Ga2SbAs (space group Pmn21) by DFT-PBEsol -> ΔH_f -0.20 eV atom⁻¹